Zr3Ta (space group Pmm2) | LDA | average DOS within approximately ±0.2 eV of the Fermi level: 1.141 states/eV per atom | mean carrier speed at the Fermi energy: 3.449 10⁵ m/s
NbS2 (space group R-3m) | LDA | V/N: 18.4 Å^3/atom